Simulation summary

Task: estimate the r2SCAN+rVV10 result for ordered In0.25Ga0.75S (P3m1, no. 156).
Answer: mean electron mass 0.56 m_e